1. Fe₂P₂O₇ (C2/m, No. 12): optB88-vdW largest on-site spin moment 3.642 μ_B
2. tavorite-type VPO₄F: r²SCAN+D3(BJ) largest on-site spin moment 0.872 μ_B
3. Ca₆NiAs₂ (P6̄2m, No. 189), point defect v_Ca⁰ (11-fold site), 27-atom supercell: r²SCAN largest on-site spin moment 0.230 μ_B
4. β-cristobalite SiO₂ (I4̄2d, No. 122), point defect Re_Si, 1 in every 16 substituted: HSE (remark: doubtful: two programs disagree under PBEsol) largest on-site spin moment 0.544 μ_B